Calculated properties

crystal & space group & system & functional & remark & migration volume (positive if pressure raises the barrier) [Å3] & ∂E$_{m}$/∂ε$_{biax}$ in the (001) plane, tensile strain positive [meV/%] & strain sensitivity of the diffusion (migration) barrier, ∂E$_{m}$/∂ε, uniaxial stress along [100], tension positive [meV/%] \\
\hline
monoclinic zirconium oxide & P2$_{1}$/c & Sn–vacancy pair moving on the Zr sublattice, path: the lowest for long-range travel along one line, charge -4 & PBEsol & a rival form or path lies close; not checked against measurements & -4.7 & -9 & 38 \\